Computed values

Task: estimate the DFT-r2SCAN result for the zirconium nickel silicide Zr3Ni4Si2 (P-62m).
Answer: volume per atom 14.7 A^3/atom

Q: What does DFT-r2SCAN give for Co2Ni intermetallic (C2/m)?
A: The volume per atom is 10.7 A^3/atom.

Q: What does DFT-r2SCAN give for Na2Ni2NpS4 (C2/m)?
A: The volume per atom is 19.5 A^3/atom.

Task: estimate the DFT-r2SCAN result for Y3Rh9Si2Sb3 (P-62m).
Answer: volume per atom 17.0 A^3/atom

Q: What does DFT-r2SCAN give for Ba3In3Sn intermetallic (C2/m)?
A: The volume per atom is 37.9 A^3/atom.

Task: estimate the DFT-r2SCAN result for ScMgCu4Zn2 (P4/mmm).
Answer: volume per atom 14.0 A^3/atom

Q: What does r2SCAN+rVV10 give for the thallium manganese zirconium telluride Tl3Mn2ZrTe6 (C2/m)?
A: The volume per atom is 29.8 A^3/atom.

Q: What does r2SCAN+rVV10 give for the bismuth zinc chloride BiZnCl5 (C2/c)?
A: The volume per atom is 29.3 A^3/atom.